crystal, case, functional, remark, result
the reaction CH2C(CH)NC(CH3)NC(CH2)CH2* → CH2C(CH2)NC(CH3)NCCH2* + CH* on Ni-terminated δ-Ni2Si(100) (axes b < a < c), -, r²SCAN+rVV10//rev-vdW-DF2, not checked against measurements, Δ_rE for separately adsorbed species 0.78 eV
the reaction RuCp2* + O* → Ru(cyclo[CCHCHCHCH])(Cp)* + OH* on Ru(10-15), -, optB88-vdW//rev-vdW-DF2, this method puts whole depositions too far uphill, Δ_rE for separately adsorbed species -0.73 eV
reaction Co(C2H5)Cl* + H* → CoCl* + C2H6* on the Co(0001) surface, -, r²SCAN+rVV10//rev-vdW-DF2, this method puts whole depositions too far uphill, Δ_rE for separately adsorbed species 0.21 eV
the reaction PhMe* → cyclo[C(CH2)CHCHCHCHCH]* + H* on Mo(110), -, r²SCAN+rVV10//rev-vdW-DF2, not checked against measurements, Δ_rE for separately adsorbed species -0.92 eV
amorphous SiN:H containing 20 at.% hydrogen (modeled as Si44N62H26), "reaction Si-H + NH3 → Si-NH2 + H2 of one molecule with one Si-H bond, one 1.48 Å bond chosen for a low-energy saddle point, first shell of the attacked Si: H at 1.48 Å and N at 1.72, 1.73 and 1.75 Å, first shell of the leaving H: 1 Si", PBE0-D3(BJ) on r²SCAN+rVV10 geometries, the same calculation in r2SCAN+rVV10 missed its lab check on reaction energies; the glass is a bond-switching model, "reaction energy (relative to the gas-phase molecule and pristine glass, by-product in the gas phase, negative if exothermic) -0.73 eV"
Nb(110) with its terrace covered by 0.8 Br per nm², "etch step *NbBr3 + *Br → NbBr4(g) (the Nb is an adatom, and takes Br from the terrace), A = 1.23 nm² per surface cell", r²SCAN+rVV10, not checked against measurements, "energy change of the surface reaction up to the adsorbed products, without desorption 0.28 eV; energy change to the adsorbed product in its lowest-energy binding mode found 0.20 eV"
"hydroxylated monoclinic ZrO2(-111), with 4.5 bridging OH per nm²", "reaction O-H* + WF6 → O-WF5* + HF (first ligand exchange), lateral cell size 1.33 nm²", HSE06-D3(BJ)//r²SCAN+rVV10, not checked against measurements; other bonds change too, "reaction energy after byproduct desorption, relative to the separated reactants -2.72 eV; relative energy of the adsorbed product state before desorption (separated reactants = 0) -3.28 eV; ΔE_des (gaseous product) 0.56 eV"
bare tungsten(110), "reaction [C3H7O]* + Mo(CO)6 → [C3H7O]Mo(CO)5* + CO at a full inhibitor layer of isopropanol (bound by iPrOH → C3H7O* + ½ H2; 4.0 per nm²), slab cell with a surface area of 1.48 nm²", optB88-vdW//r²SCAN+rVV10, not checked against measurements, net reaction energy with reactants and products at infinite separation 0.47 eV
amorphous Al2O3 with 7.2 OH/nm², "reaction O-H* + MoOCl4 → O-MoOCl3* + HCl at a full inhibitor layer of aniline (bound by aniline + OH* → C6H6N* + H2O; 4.5 per nm²), less one molecule per cell,, slab cell with a surface area of 1.11 nm²", HSE06-D3(BJ)//r²SCAN+rVV10, not checked against measurements; one patch of a glass that a learned potential made; the slab has a lower form, net reaction energy with reactants and products at infinite separation 0.56 eV
the reaction CCHCHCHCHC* → CCHCHCCHC* + H* on Rh(111), -, r²SCAN+rVV10//rev-vdW-DF2, not checked against measurements; the slab's lower magnetic state isn't used, Δ_rE for separately adsorbed species 0.08 eV
the reaction NH3* + O* → NH2* + OH* on Si-terminated C49-TiSi2(021) (axes a < c < b), -, RPBE//rev-vdW-DF2, not checked against measurements, Δ_rE for separately adsorbed species -0.61 eV
β-Si3N4(0001) surface terminated with 6.0 Si-H and 6.0 NH groups per nm², "reaction BuSH → SBu* + H* (by S-H scission, opening one of the surface's Si-N bonds; BuSH = butanethiol), slab cell with a surface area of 1.50 nm²", optB88-vdW//r²SCAN+rVV10, not checked against measurements, adsorbed-product state energy with respect to the isolated reactants 0.47 eV